{"formula": "N₆Nb₄V", "sg": "P6̄c2, No. 188", "xc": "GGA-PBEsol", "V/N [Å3/atom]": 10.5}
{"formula": "MoN₅NbZr", "sg": "C2/m, No. 12", "case": "spin polarization neglected", "xc": "r²SCAN", "density ρ [g/cm³]": 5.62, "atomisation energy per atom [eV per atom]": 6.05}